Computed values

SnPb4S2Te3 in I4mm, +0.8% (001) biaxial strain / SCAN+rVV10 / calculated band gap 0.3 eV
La3TiO4Cl5 in Pnma, -3% (100) biaxial strain / DFT-HSE06 / calculated band gap 5.2 eV